DFT results

1. AlN(0001), with three F for every four top Al atoms, surface Al atom (bonded to 3 N, and to O of the adsorbate; 1.7 Å below the adsorbate-free surface's top heavy atom) beside intact adsorbed MeOH, coverage 1.00 per nm²: r²SCAN+rVV10 (remark: the slab has an unscreened polarization field; a bond of the surface opens) shortest bond length Al-N 1.89 Å, longest bond length Al-N 1.90 Å, bond length Al-O (to the adsorbate) 1.84 Å